Simulation summary

SevenNet-0 (machine-learned potential) gives KLiNb2O6 [R3] (remark: doubtful: the cell and its end members may not have kept one structure) an energy of mixing from LiNbO3 and KNbO3 in the R-3 structure of 11.77 meV/atom.